{"formula": "Mo(110), with half a layer of O in threefold hollows (2×1)", "case": "C atom (in C9H21O3Ti; bonded to H, O and 2 C; one of 3 alike) of reacted Ti(OiPr)4 (split into C9H21O3Ti (on Mo and O) and C3H7O (on Mo)), coverage 0.55 per nm²", "xc": "RPBE ΔSCF on r²SCAN+rVV10 geometries", "remark": "its lab check passed, but had no case like this; other products may be lower", "binding energy of the C 1s photoemission line (zero at the Fermi level, calibrated using one measured line) [eV]": 286.05}
{"formula": "monoclinic hafnium dioxide", "sg": "P21/c", "case": "La_Hf–W_Hf, charge 0, spin 1/2, about C1 symmetry, nucleus: W with 7 O at 1.92 to 2.23 Å, part of the defect and with the most spin", "xc": "PBEsol on HSE06 geometries", "remark": "transition-metal guests' couplings missed their lab check; much of the isotropic part may be the PAW potential's error; the PAW potential made test molecules' isotropic parts too large; the orbital term is left out, and may be large; the isotropic part lacks core polarization", "isotropic hyperfine parameter a for ¹⁸³W [MHz]": -114}
{"formula": "pristine palladium (111) substrate", "case": "surface Pd atom (bonded to 9 Pd, and to C and Mo of the adsorbate; level with the adsorbate-free surface's top heavy atom; one of 2 alike) beside reacted Mo(CO)6 (split into C5MoO5 (on Pd) and CO (on Pd)), coverage 0.95 × 10¹⁴ cm⁻²", "xc": "r²SCAN on r²SCAN+rVV10 geometries", "remark": "other products may be lower", "atoms-in-molecules (AIM) charge on Pd in the ground state [e]": -0.04, "Bader charge of Pd with the core hole (hole charge included) [e]": 0.14, "initial-state ΔBE(Pd 3d5/2) range across like atoms (max − min) [eV]": 0.07}
{"formula": "R3m InGaZnO4 with 11.1% of the Zn atoms replaced by Mn (1.4×10²¹ cm⁻³)", "case": "Ga and Zn on separate crystal planes, periodically arranged neutral dopants, cell fixed to the undoped r2SCAN one, spin-orbit interaction omitted", "xc": "DFT-r2SCAN", "remark": "not checked against measurements; the valence band edge is ill-defined", "calculated average energy of the lowest majority-spin Mn d gap state above the VB edge [eV]": 0.42, "calculated bottom of the lowest majority-spin Mn d level in the gap (above the valence band edge) [eV]": 0.40, "calculated top of the lowest Mn d in-gap level, majority spin, above the VBM [eV]": 0.45, "fractional occupation of the lowest majority-channel Mn d level in the gap [%]": 100, "share on Mn of the lowest majority-spin Mn d level in the gap [%]": 73}
{"formula": "aqueous Si-C bond scission in Si(OH)F2-CH3 (low-k OSG cluster model) by 2 HF", "case": "reactants plus 3 explicit H2O, preformed etchant complex conc. 1 M, associative mechanism", "xc": "ωB97M-V/SMD//B3LYP-D4", "remark": "this method missed its lab check; the change with temperature is unreliable; B3LYP-D4 and ωB97M-V disagree, so the saddle may be misplaced", "activation free energy at 80 °C (largest rise from the reactants or any earlier minimum) [kJ/mol]": 147.9, "log10 k (Eyring, per bond, k in s⁻¹, 80 °C, 1 M preassociated etchant)": -9.0}
{"formula": "wurtzite AlN with Zn on 8.33% of the cation sites and Hf on 8.33% of the cation sites", "case": "(0001) film at 0% biaxial strain, one quasi-random Al40Zn4Hf4N48 cell, lowest unconstrained path found for polarization reversal in 48 formula units", "xc": "DFT (LDA)", "remark": "not checked against measurements", "ferroelectric switching energy barrier [meV per formula unit]": 83.9}
{"formula": "hydroxylated α-Al2O3(0001) surface with 15.3 bridging OH groups per nm²", "case": "band of the Al-O stretch of OH bonded to two Al and Hf (the higher in wavenumber of 2 such; one mode per cell) at the reacting site before the step O-H* + (O)2HfCl2* → (O)3HfCl* + HCl (earlier: HfCl4 binds at O-H and loses Cl as HCl, then the grafted group loses Cl as HCl to another O-H), 1.4 nm² supercell", "xc": "r²SCAN+rVV10", "remark": "not checked against measurements; less sure, as it couples to atoms that were held", "integrated IR absorption intensity per cell, polarised along the surface normal [km/mol]": 28}
{"formula": "[Bi(SO4)2(H2O)6]⁻ dissolved in water", "case": "distorted dodecahedral, singlet, ligand bound by 2 sulfuryl O; ligand, in any protonation state: sulfate", "xc": "ωB97M-V/SMD//B3LYP-D4 with no outer waters", "lowest Wiberg bond order from Bi to the ligand's sulfuryl O": 0.27, "highest Wiberg bond order from Bi to the ligand's sulfuryl O": 0.28, "lowest Bi–OH2 Wiberg bond index": 0.17, "highest Wiberg bond index (WBI) between Bi and a coordinated water molecule": 0.33}
{"formula": "α-Ga2O3 (R-3c) with W on 3.12% of the Ga sites (1.3×10²¹ cm⁻³)", "case": "periodic array of neutral dopants, at the undoped r2SCAN lattice, site symmetry 3, no spin-orbit coupling", "xc": "LAK on r²SCAN geometries", "remark": "not checked against measurements", "percentage contribution of tungsten to the conduction band minimum (CBM) [%]": 1.6, "minority-spin CBM minus majority-spin CBM [eV]": 0.035}
{"formula": "GeO2 on Ge(001) (model 2)", "case": "O atom (bonded to 2 Ge at 1.75 to 1.76 Å with an angle of 121°; 2.1 Å from the defect's centre; 0.7 Å into the amorphous GeO2 from the interface) at a Ge dangling bond (backed by two O and one Ge) with added F (charge 0; 1.7 Å into the amorphous GeO2 from the interface) in a stack", "xc": "HSE06 ΔSCF", "remark": "atoms' shifts narrowly missed their lab check; one small model of the interface", "O 1s binding energy shift with respect to the same atom without the defect [eV]": 0.17}
{"formula": "zircon (ZrSiO4)", "case": "N_O–N_O, charge +1, spin 1/2, about C1 symmetry, nucleus: O with 1 Si at 1.61 Å and 2 Zr at 2.15 to 2.31 Å, 2.83 Å from the atom with the most spin", "xc": "DFT-HSE06", "remark": "a lower, rearranged state exists", "¹⁷O Fermi contact term [MHz]": -3.53, "anisotropic ¹⁷O hyperfine coupling constant b (A∥ = a + 2b) [MHz]": -2.73, "¹⁷O quadrupole coupling constant [MHz]": -2.79, "electric field gradient asymmetry parameter": 0.88, "site spin magnetisation (Voronoi-cell integration) [electrons]": 0.014, "integrated s spin density inside the atomic PAW sphere [electrons]": 0.001}
{"formula": "In vacancy in the interfacial region of pseudomorphic In0.5Ga0.5As on InP(001)", "case": "depth in InP = 0.8 Å relative to interface 1, first-shell neighbours 2×As, 2×P", "xc": "DFT-HSE06", "remark": "one site in one model; one charge is only metastable; the defect moves or rebonds away from this site; not converged with the cell's size; this method missed its lab check", "trap energy E_T − E_V for the +2/+1 transition, with respect to the InP valence band [eV]": 0.11, "trap level (+2/+1) below E_C of InP [eV]": 1.21, "trap energy E_T − E_V for the +1/0 transition, with respect to the In0.5Ga0.5As valence band [eV]": 0.81, "trap level (+1/0) below E_C of In0.5Ga0.5As [eV]": -0.29, "trap energy E_T − E_V for the +1/0 transition, with respect to the InP valence band [eV]": 1.27, "trap level (+1/0) below E_C of InP [eV]": 0.05}
{"formula": "bond scission in Mo(NH)(PF3)4* to give Mo(NH)(PF3)3* and PF3* on a β-Mo2N(001) slab terminated by Mo and N atoms", "xc": "harmonic transition-state theory on rev-vdW-DF2", "remark": "this method missed its lab check on barriers; further bonds break past the saddle", "log10 of the reverse rate coefficient in s⁻¹ per surface site at 300 °C, for unit coverages of the reacting species": 7.7}
{"formula": "diamond cubic elemental silicon", "case": "As_Si–Se_Si, charge 0, spin 1/2, about C3v symmetry, nucleus: Si with 4 Si at 2.35 to 2.36 Å, 3.86 Å from the atom with the most spin, mean of 3 alike", "xc": "DFT-HSE06", "remark": "probably depends on the cell's size", "site spin magnetisation (Voronoi-cell integration) [electrons]": 0.010, "integrated s spin density inside the atomic PAW sphere [electrons]": 0.002, "p contribution to the site's PAW-sphere spin magnetisation [electrons]": 0.001}
{"formula": "gaseous Nb(O)H(OiPr)2", "case": "name: hydridodiisopropoxooxoniobium", "xc": "ωB97M-V without VV10//ωB97X-D3(BJ)", "μ_tot [D]": 2.73}
{"formula": "reaction Ru(EtCp)(dmpd)* → Ru(CH3C(CH)CHC(CH2)CH3)(EtCp)* + H* on Ru(0001) precovered with 7.5 CO per nm²", "case": "1.59 nm² cell, dmpd: 2,4-dimethylpentadienyl", "xc": "r²SCAN+rVV10//rev-vdW-DF2", "remark": "the same calculation in rev-vdW-DF2 missed its lab check on clean surfaces' barriers; any barrier to entering the layer is left out", "TS energy vs. gas-phase reactant [eV]": -1.72}